According to r2SCAN+rVV10, the reaction O-H* + HfCl4 → O-HfCl3* + HCl at a full inhibitor layer of acetic acid (bound by AcOH + OH* → C2H3O2* + H2O; 3.9 per nm²), less one molecule per cell, on amorphous Ta2O5 with 4.7 OH per nm² (1.27 nm² cell) (remark: one patch of a glass that a learned potential made; the slab has a lower form) has a Bader charge of the reacting O atom at the transition state of -1.30 e, a Bader charge of the reacting H atom at the transition state of 0.45 e, a Bader charge of the reacting Hf atom at the transition state of 2.55 e and a Bader charge of the reacting Cl atom at the transition state of -0.49 e. According to rev-vdW-DF2, acac ligand loss from Al(acac)I* to form AlI* + acac* on the Al/Co-terminated (110) surface of CoAl (acac: acetylacetonate) (remark: this method puts whole depositions too far uphill; a pose with a barely broken bond is lower) has a reaction energy (each species adsorbed separately) of 0.62 eV. At the LDA level, layered hexagonal (held flat) GaN with B on 8.33% of the cation sites (clamped to the wurtzite phase's (0001) plane at -1% biaxial strain, one quasi-random Ga44B4N48 cell) (remark: not checked against measurements) shows a lattice constant a of 3.070 Å and a lattice constant c of 5.283 Å. At the optB88-vdW//rev-vdW-DF2 level, the reaction IrCl(CO)3* + H* → Ir(CO)3* + HCl* on Ir(111) (remark: the same calculation in rev-vdW-DF2 missed its lab check) shows an activation barrier from the separately adsorbed reactants of 1.11 eV. According to LAK on r2SCAN geometries, a Ga atom (neighbours O at 1.87, 1.88 and 1.97 Å; nearest metal Zn at 3.06 Å; 1.84 Å from the defect) with the most spin in its sphere at an O vacancy (charge +1; the missing O was bonded to 1 In, 1 Ga and 2 Zn; nearest metals Ga at 1.8 Å, Zn at 1.9 Å, In at 2.5 Å, Zn at 2.8 Å and Ga at 3.6 Å) in amorphous InGaZnO<sub>4</sub> quenched at 3 K/ps (remark: not checked against measurements; a learned potential made the glass; it may ionize in a larger cell; the isotropic part lacks core polarization; this form is never the stable one in HSE06) has an isotropic ⁶⁹Ga hyperfine coupling of 2537 MHz, a principal ⁶⁹Ga hyperfine value (smallest in size) of 2476 MHz, a principal ⁶⁹Ga hyperfine value (middle in size) of 2477 MHz and a principal ⁶⁹Ga hyperfine value (largest in size) of 2657 MHz. According to HSE06-D3(BJ)//r2SCAN+rVV10, the etch step PF3(g) → F (on 1 Ga) + PF2 (on 1 Ga and 1 N) (PF3 breaking its P-F bond) on bare GaN(10-10) (0.99 nm² cell) (remark: the saddle covers only a later part of the step) has a theoretical gap of the thin slab with its surface states (at the transition state) of 2.55 eV. According to ωB97M-V/SMD//B3LYP-D4, the fourth transition state in the aqueous cleavage of the Si-O bond of SiF3-OAs(OH)2 (a cluster model of arsenic-doped oxide) by H3PO4 (3 further explicit waters, etchant at 1 mol/L, associative path; at this point: Si-O breaks) has a Si-O Wiberg bond order (bond to the leaving group) of 0.07, an intrinsic atomic orbital charge on the central Si of 2.02 e and an intrinsic atomic orbital charge on the leaving O of -0.79 e. According to r²SCAN, an As DB (backed by 2 Ga) near the Al2O3/GaAs(001) interface (As-terminated GaAs) (0.7 Å into the GaAs from interface 1, the upper As-terminated (001) face of GaAs against Al2O3, total charge 0, reaction: among the atoms of As• + HF, a step that breaks As-As, O-Al and F-H and forms As-H, As-As and Al-F) (remark: one path at one site in one model; may include a change elsewhere in the stack; the start was held apart, and is no minimum; not checked against measurements) has an energy of the initial state relative to the neutral dangling bond alone and HF in the gas of -0.28 eV. According to LAK on r2SCAN geometries, an O atom (bonded to 2 In and 2 Zn; 3.35 Å from the defect) at an O vacancy (charge 0; the missing O was bonded to 2 In and 2 Zn; nearest metals Zn at 1.7 Å, Zn at 1.8 Å, In at 2.4 Å, In at 2.7 Å and Zn at 2.7 Å) in amorphous In-Ga-Zn oxide (In:Ga:Zn = 5:1:3) (remark: such values missed their lab check; a learned potential made the glass) has a quadrupole coupling C_Q of ¹⁷O of -2.42 MHz. At the GGA-PBEsol level, the band of the wag of CH2 bonded to C and N (mixed with the umbrella of CH3 bonded to C; 2 modes per cell) at the reacting site after the step N-H* + Hf(NEtMe)4 → N-Hf(NEtMe)3* + HNEtMe on β-Si<sub>3</sub>N<sub>4</sub>(0001) with NH<sub>2</sub> and NH coverages of 6.0 and 6.0 nm⁻² (in-plane cell area of 1.5 nm²) (remark: not checked against measurements; the product may have lower forms; rough, from few k-points) shows an infrared intensity (per cell, summed over both in-plane directions) of 51 km/mol. According to DD-r2SCAN, interstitial Os in diamond cubic Si (Fd-3m) (in its lowest form at each charge) has a transition level above valence band (0/-1) of 1.06 eV, a pressure coefficient of the transition level's height above the valence band (0/-1) of -17 meV/GPa and a pressure coefficient of the transition level's depth below the conduction band (0/-1) of 0 meV/GPa. In experiments on Si (Fd-3m), the defect level below the conduction band is 0.22 eV (for Os, acceptor, probably interstitial). At the r2SCAN+rVV10 on rescaled rev-vdW-DF2 geometries level, diffusion of H toward the bulk at the Al/Ir-terminated IrAl(110) surface (2.0 H nm⁻², initial state: lowest-energy site ≤ 2.15 Å deep, final state: lowest-energy site 2.15–4.3 Å deep) (remark: not checked against measurements) shows an overall barrier (without zero-point energy) of 0.84 eV. At the RPBE level, Cl on Si's site in TiSi2 (Cmcm) (the 4c Si site whose nearest neighbor is Si at 2.51 Å) (remark: not checked against measurements) shows a formation energy relative to that of Cl's most stable site (extreme Ti-rich limit, where a native defect costs no energy) of 0.00 eV, a formation energy relative to that of Cl's most stable site (extreme Si-rich limit, where a native defect costs no energy) of 0.00 eV and a formation energy relative to that of Cl's most stable site (chemical potentials midway between their two extremes) of 0.00 eV. At the RPBE//rev-vdW-DF2 level, the elementary step CH<sub>2</sub>CNCH<sub>2</sub>* → CH<sub>2</sub>CN* + CH<sub>2</sub>* on Si-terminated IrSi(011) (b < a < c setting) (remark: not checked against measurements) shows a reaction energy (each species adsorbed separately) of -0.41 eV. According to PBE0-D3(BJ) on r2SCAN+rVV10 geometries, the reaction Hf-O + H2 → Hf-H + H-O of one molecule with one Hf-O bond in amorphous-phase HfSiO<sub>4</sub> (breaking one 1.94 Å bond picked so that both TS and product lie low in energy, where the target Hf has 7 bonds to O and the outgoing O has 2 to Hf meeting at 122°) (remark: a learned potential made the glass; the attacked bond doesn't fully break) has a theoretical gap of the cell at Γ (at the transition state) of 6.90 eV and a theoretical gap of the cell at Γ (in the product) of 6.66 eV. According to optB88-vdW//rev-vdW-DF2, the reaction Rh(acac)(cod)(g) + 67/2 H2O2(g) → Rh(s) + 13 CO2(g) + 43 H2O(g) (acac: acetylacetonate, cod: 1,5-cyclooctadiene) (remark: this method missed its lab check, putting depositions too far uphill) has an electronic reaction energy of -102.74 eV, a reaction free energy with each gas at 1 bar (200 °C) of -117.70 eV, a reaction free energy with each gas at 1 bar (300 °C) of -120.64 eV and a reaction free energy with each gas at 1 bar (400 °C) of -123.51 eV.